Computed values

formula	space group	case	method	result
Ba2Cu3P4	No. 72	free carriers (electrons)	HSE06 with spin–orbit coupling	Seebeck coefficient (1e+18 cm⁻³ doping, 900 K) -3 μV K⁻¹; Seebeck coefficient (1e+19 cm⁻³ doping, 900 K) -3 μV K⁻¹; Seebeck coefficient (1e+20 cm⁻³ doping, 900 K) -2 μV K⁻¹; Seebeck coefficient (1e+21 cm⁻³ doping, 900 K) 8 μV K⁻¹
HgTe3Zn2	No. 9	free carriers (electrons)	HSE06 with spin–orbit coupling	Seebeck coefficient (1e+18 cm⁻³ doping, 900 K) -339 μV K⁻¹; Seebeck coefficient (1e+19 cm⁻³ doping, 900 K) -164 μV K⁻¹; Seebeck coefficient (1e+20 cm⁻³ doping, 900 K) -102 μV K⁻¹
pyrochlore bismuth pyrotitanate	-	free carriers (electrons)	r²SCAN with spin–orbit coupling	Seebeck coefficient (1e+18 cm⁻³ doping, 900 K) -797 μV K⁻¹; Seebeck coefficient (1e+19 cm⁻³ doping, 900 K) -599 μV K⁻¹; Seebeck coefficient (1e+20 cm⁻³ doping, 900 K) -401 μV K⁻¹; Seebeck coefficient (1e+21 cm⁻³ doping, 900 K) -205 μV K⁻¹
As4Ni4Ti2Zr	No. 6	free carriers (electrons)	HSE06 with spin–orbit coupling	Seebeck coefficient (1e+18 cm⁻³ doping, 900 K) 3 μV K⁻¹; Seebeck coefficient (1e+19 cm⁻³ doping, 900 K) 2 μV K⁻¹; Seebeck coefficient (1e+20 cm⁻³ doping, 900 K) -2 μV K⁻¹; Seebeck coefficient (1e+21 cm⁻³ doping, 900 K) -31 μV K⁻¹